Simulation summary

crystal & symmetry & case & method & E$_{vac}$ − E$_{VBM}$ [eV] \\
\hline
(100)-oriented ordered Ga$_{0.5}$Al$_{0.5}$As surface & #5 & 14.2 Å thick & DFT (PBE) & 5.12 \\